First-principles data

1. one He atom on free-standing monolayer h-BN with a four-atom hole (one N and its three neighbours) whose 6 rim atoms are replaced by O: transition-state theory on rev-vdW-DF2 on r²SCAN+rVV10 geometries (remark: not checked against measurements; rough, by a factor of ten or more; no tunnelling) log10 of the number of permeation-barrier crossings per pore per second from feed gas at 1 bar and 25 °C 4.7, log10 of the number of permeation-barrier crossings per pore per second from feed gas at 1 bar and 400 °C 6.2
2. single HCl molecule on a free-standing h-BN monolayer with a pore formed by removing one six-membered ring and passivating each of the 6 edge atoms with one H: transition-state theory on r²SCAN+rVV10 (remark: not checked against measurements; rough, by a factor of ten or more; no tunnelling) log10 of the number of permeation-barrier crossings per pore per second from feed gas at 1 bar and 25 °C -26.7, log10 of the permeation rate prefactor (s⁻¹ per pore, from the gas phase at 1 bar, 25 °C) 3.9, log10 of the number of permeation-barrier crossings per pore per second from feed gas at 1 bar and 400 °C -9.1, log10 of the permeation rate prefactor (s⁻¹ per pore, from the gas phase at 1 bar, 400 °C) 4.5
3. single P atom on a freestanding h-BN monolayer with one B vacancy: transition-state theory on RPBE-D3(0) on r²SCAN+rVV10 geometries (remark: not checked against measurements; only between two bound sites, not for getting free; leaving the opening costs more; rough, by a factor of ten or more; no tunnelling) base-10 logarithm of the through-sheet barrier-crossing rate in s⁻¹ (from the landing position, 25 °C) -61.2, base-10 logarithm of the through-sheet barrier-crossing rate in s⁻¹ (from the landing position, 400 °C) -19.9
4. one CO molecule on free-standing nanoporous graphene (one C6 ring removed, 6 edge atoms each passivated by one H): transition-state theory on r²SCAN+rVV10 (remark: not checked against measurements; rough, by a factor of ten or more; no tunnelling) log10 of the number of permeation-barrier crossings per pore per second from feed gas at 1 bar and 25 °C -24.2, log10 of the permeation rate prefactor (s⁻¹ per pore, from the gas phase at 1 bar, 25 °C) 3.9, log10 of the number of permeation-barrier crossings per pore per second from feed gas at 1 bar and 400 °C -8.0, log10 of the permeation rate prefactor (s⁻¹ per pore, from the gas phase at 1 bar, 400 °C) 4.5
5. one Kr atom on free-standing graphene with a ten-atom hole (two fused rings) whose 8 rim atoms each carry one H: transition-state theory on rev-vdW-DF2 on r²SCAN+rVV10 geometries (remark: not checked against measurements; rough, by a factor of ten or more; no tunnelling) log10 of the number of permeation-barrier crossings per pore per second from feed gas at 1 bar and 25 °C 0.2, log10 of the number of permeation-barrier crossings per pore per second from feed gas at 1 bar and 400 °C 3.6
6. one Ar atom on free-standing pristine monolayer InSe: transition-state theory on rev-vdW-DF2 on r²SCAN+rVV10 geometries (remark: not checked against measurements; rough, by a factor of ten or more; no tunnelling) log10 of the number of permeation-barrier crossings per pore per second from feed gas at 1 bar and 25 °C -75.4, log10 of the number of permeation-barrier crossings per pore per second from feed gas at 1 bar and 400 °C -30.2
7. one He atom on free-standing graphene with a 21.8° tilt boundary of pentagons and heptagons: transition-state theory on HSE06-D3(BJ) on r²SCAN+rVV10 geometries (remark: not checked against measurements; rough, by a factor of ten or more; no tunnelling) log10 of the number of permeation-barrier crossings per pore per second from feed gas at 1 bar and 25 °C -88.5, log10 of the number of permeation-barrier crossings per pore per second from feed gas at 1 bar and 400 °C -35.6
8. one Ne atom on free-standing monolayer h-BN with a ten-atom hole (two fused rings) whose 8 rim atoms each carry one H, the relaxed defect's two sides differ, and one is called the upper: transition-state theory on HSE06-D3(BJ) on r²SCAN+rVV10 geometries (remark: not checked against measurements; rough, by a factor of ten or more; no tunnelling) log10 of the number of permeation-barrier crossings per pore per second from feed gas at 1 bar and 25 °C 4.6, log10 of the number of permeation-barrier crossings per pore per second from feed gas at 1 bar and 400 °C 5.8